At the r²SCAN level, ErGa2Pt5 (I4/mmm) shows a formation energy of -0.92 eV/atom.